Simulation summary

Crystal & Space group & Theory & Result \\
\hline
Ir2PtV3 & P4/mmm & r2SCAN meta-GGA & unscreened free-carrier plasma energy ħω_p 5.27 eV; minimum principal-axis bare plasma energy ħω_p,min 4.57 eV; energy of the lowest-lying plasmon 12.53 eV; αs (opaque sample) 37 %; visible light transmission (VLT) through a 10 nm film 11 %; spectral extent of optical hyperbolicity 0.00 eV \\
Si6Ta2Ti & C222 & r2SCAN meta-GGA & elastic tensor component C44 129 GPa; elastic tensor component C55 133 GPa; elastic tensor component C66 157 GPa \\
Ni3Zn & I4/mmm & r2SCAN meta-GGA & electronic density of states at the Fermi level N(EF) 0.78 per eV per atom \\
Au4Pt2Sr & I4/mmm & r2SCAN meta-GGA & incompressibility 137 GPa \\
AlBa2Ga3In4 & P-4m2 & r2SCAN meta-GGA & CIELAB lightness 82; a* coordinate in CIELAB color space -1; b* value -4; chroma (C*ab) 5 \\
C5H9N2O4P & P21 & r²SCAN + spin-orbit coupling & valence-band spin splitting 0.00 meV; magnitude of the conduction-band spin splitting 0.00 meV \\
Ag3CuF6 & P21/c & HSE06 hybrid DFT & calculated energy gap 1.59 eV \\
Rh3Si7 & Im-3m & r2SCAN meta-GGA & ε″ (interband, 3 eV) 29; ε″ (interband, 5 eV) 15 \\
Zn4Ta2O9 & P-1 & HSE06 hybrid DFT & calculated energy gap 4.73 eV \\
MgScZn10 & Pmmm & r2SCAN meta-GGA & reflectance at 450 nm 64 %; reflectance at 550 nm 60 %; reflectance at 633 nm 59 %; reflectance at 650 nm 59 % \\
C12H9EuN2O8 & Cc & r²SCAN+rVV10 & number of electrons in occupied 4f states per Eu atom 6.2; Eu 4f-band center vs. VBM (occupied states) -1.38 eV; number of electrons in occupied 2p states per C atom 2.4; C 2p-band center vs. VBM (occupied states) -5.51 eV; number of electrons in occupied 2p states per O atom 4.7; O 2p-band center vs. VBM (occupied states) -4.03 eV \\
Co3Ir & Pmmm & r2SCAN meta-GGA & mean Bader basin volume V_Bader of Co 10.5 Å³; mean Bader basin volume V_Bader of Ir 16.5 Å³ \\
Ca3CoO6Rh & C2/c & r²SCAN+U & average volume per atom 11.9 Å³ per atom \\
CrH8Mg2Sr & P-3m1 & r2SCAN meta-GGA & calculated energy gap 0.00 eV \\
Ca2Li3Se6U & C2/m & HSE06 hybrid DFT & calculated energy gap 2.35 eV \\
Ni4SiZn & C2/m & r2SCAN meta-GGA & mean Bader basin volume V_Bader of Ni 11.2 Å³; mean Bader basin volume V_Bader of Zn 10.9 Å³; mean Bader basin volume V_Bader of Si 9.9 Å³ \\
K3O8PbRh3 & R-3m & r²SCAN shifted to the HSE06 gap & long-wavelength refractive index 2.37; electronic dielectric constant 5.62; 589 nm refractive index 2.60; double refraction at long wavelengths 0.497; birefringence Δn at 589 nm 0.719; absorption threshold for vertical transitions at α = 1 μm⁻¹ 2.82 eV \\
NiPdPt2 & P4/mmm & r2SCAN meta-GGA & formation energy from the elements -0.12 eV/atom \\
Li3Mn2Se6Zr & C2/m & r2SCAN meta-GGA & calculated band gap in the semiconducting spin channel 1.36 eV \\
NaPuF4 & P4/mmm & r2SCAN meta-GGA & density 6.60 g/cm3 \\
AmInIr & P-62m & r2SCAN meta-GGA & Am 6d projected DOS at the Fermi level (states/eV per Am atom) 0.31; Am 5f projected DOS at the Fermi level (states/eV per Am atom) 1.09; Ir 5d projected DOS at the Fermi level (states/eV per Ir atom) 0.50; In 5s projected DOS at the Fermi level (states/eV per In atom) 0.063; In 5p projected DOS at the Fermi level (states/eV per In atom) 0.28 \\
strontium ferrate(IV) & C2/m & r²SCAN+U shifted to the HSE06 gap & n (λ = 589 nm, E at 34° to a) 1.92; principal refractive index at 589 nm approximately along b* 1.95; n (λ = 589 nm, E at 17° to c) 2.02 \\
In3Na3S8Sn & R-3m & r2SCAN meta-GGA & me* (∥ ab) 0.45 m_0; electron effective mass along the c axis 0.72 m_0 \\
MoS6W2 & P3m1 & r²SCAN+rVV10 & number of electrons in occupied 5d states per W atom 4.9; number of electrons in occupied 4d states per Mo atom 5.1; Mo 4d-band center vs. VBM (occupied states) -3.77 eV; number of electrons in occupied 3p states per S atom 4.3; S 3p-band center vs. VBM (occupied states) -4.08 eV \\